Computed values

the aqueous equilibrium [Ni(H2O)6]²⁺ + C4H4O6²⁻ ⇌ [Ni(C4H4O6)(H2O)5] + H2O (ligand, in any protonation state: L-tartrate) was studied in ωB97M-V/SMD//B3LYP-D4 with 12 explicit outer waters (remark: this method missed its lab check; the method's mean absolute error on like measurements is 1.8 log units), where its common logarithm of the equilibrium binding constant at 25 °C equals 6.2 and its standard Gibbs free energy change for the reaction at 25 °C equals -35.2 kJ/mol.
Within r2SCAN-D4//ωB97X-D3(BJ), the gas-phase ion-pair formation e⁻ + AlCl(NMe3) → Al(NMe3)⁺ + Cl⁻ + e⁻ (remark: not checked against measurements) is found to have a thermochemical threshold Eth(0 K) of 6.35 eV.
An O atom (bonded to 1 In and 3 Zn; to 1 In and 2 Zn without the defect; 3.29 Å from the defect) at interstitial H (charge -1; as H on metal; nearest metals In at 1.9 Å, In at 1.9 Å, In at 2.8 Å, Zn at 3.0 Å and Zn at 3.2 Å) in amorphous oxide with a metal composition of In:Ga:Zn = 5:1:6 was studied in DFT (r2SCAN) (remark: not checked against measurements; a learned potential made the glass; usually not the lowest form at this charge; without the cell's charged background, about 0.2 eV higher per unit of positive charge; with the core hole its sign may differ), where its initial-state O 1s binding energy relative to the average for oxygen in the defect-free film equals -0.18 eV and its initial-state O 1s core-level shift (CLS) from the same atom's binding energy in the pristine structure equals 0.07 eV.
Within rev-vdW-DF2, the reaction Ti(N(CH3)2)Cl2* → Ti(N(CH3)2)Cl* + Cl* on Al-terminated Al3Ti(110) (remark: this method puts whole depositions too far uphill; the program warned about an electronic state) is found to have a reaction energy relative to isolated adsorbed species, without coadsorbate interactions of 0.38 eV.